We ran HSE06 ΔSCF on r2SCAN+rVV10 geometries on an F atom (in ClF, which has no bond to the surface; bonded to Cl; accepting an H bond from O) of reacted ClF3 (split into ClF2 (on Hf) and F (on Hf)) on HfO$_2$($\bar{1}$11) (monoclinic, hydroxylated, 2.3 terminal OH nm⁻² + 2.3 bridging OH nm⁻²) (surface coverage 0.76 nm⁻²) (remark: its lab check passed, but had no case like this; other products may be lower; less sure, as electrons probably drifted into a level that the hole pulls down) and found that its core-level F 1s binding energy (from the vacuum level of the adsorbate-free surface, calibrated to one measured line) is 690.39 eV.
We ran HSE06 ΔSCF on r2SCAN+rVV10 geometries on an F atom (bonded to W; one of 6 alike) of intact adsorbed WF6 on amorphous Al2O3 with 7.2 OH per nm² (coverage 0.90 per nm²) (remark: its lab check passed, but had no case like this; one small patch, and a learned potential made the glass; the surface is metastable, as it has a lower form; a bond of the surface opens; less sure, as electrons probably drifted into a level that the hole pulls down) and found that its core-level F 1s binding energy (from the vacuum level of the adsorbate-free surface, calibrated to one measured line) is 691.03 eV.
When an F atom (bonded to Si of the surface) of reacted BF3 (split into CH3BF2 (with CH3 from the slab, with no bond to the surface) and F (on Si)) on CH$_3$–Si(111) with 100% coverage of the atop sites (surface coverage 0.87 nm⁻²) is calculated with HSE06 ΔSCF on r2SCAN+rVV10 geometries (remark: its lab check passed, but had no case like this; other products may be lower), the core-level F 1s binding energy (from the vacuum level of the adsorbate-free surface, calibrated to one measured line) is 689.54 eV.
When an F atom (bonded to Ta; F-Ta 1.88 Å) of intact adsorbed TaF5 on bare Ru(0001) (coverage 0.99 per nm²) is calculated with RPBE ΔSCF on r2SCAN+rVV10 geometries (remark: its lab check passed, but had no case like this; a charge-transfer final state, so the main line may lie higher), the core-level F 1s binding energy (from the Fermi level, calibrated to one measured line) is 684.04 eV.
When an F atom (in a molecule with no bond to the surface; bonded to C; one of 3 alike) of intact adsorbed CF3COOH on OH-terminated α-cristobalite SiO$_2$(101) bearing 4.9 single Si–OH groups per square nanometer (surface coverage 0.61 nm⁻²) is calculated with HSE06 ΔSCF on r2SCAN+rVV10 geometries (remark: its lab check passed, but had no case like this), the core-level F 1s binding energy (from the vacuum level of the adsorbate-free surface, calibrated to one measured line) is 694.23 eV.
When an F atom (bonded to Al of the surface) of reacted hexafluorobutadiene (split into 2 × F (on Al) and C4F4 (on Al and Ni)) on clean NiAl(110) surface (surface coverage 1.08 nm⁻²) is calculated with r2SCAN ΔSCF on r2SCAN+rVV10 geometries (remark: its lab check passed, but had no case like this; other products may be lower), the core-level F 1s binding energy (from the Fermi level, calibrated to one measured line) is 683.28 eV.
When an F atom (bonded to C; 2.2 Å above the adsorbate-free surface's top heavy atom; one of 3 alike) of intact adsorbed hexafluoroacetylacetone (enol) on (0001) surface of β-Si$_3$N$_4$ with NH$_2$ and NH coverages of 6.0 and 6.0 nm⁻² (surface coverage 0.67 nm⁻²) is calculated with HSE06 ΔSCF on r2SCAN+rVV10 geometries (remark: its lab check passed, but had no case like this; at best metastable, as a reacted form is lower), the core-level F 1s binding energy (from the vacuum level of the adsorbate-free surface, calibrated to one measured line) is 691.26 eV.